First-principles data

1. GaTe monolayer/Al(111) interface: r2SCAN+rVV10 E$_{vac}$(with sheet) − E$_{vac}$(without sheet) -0.077 eV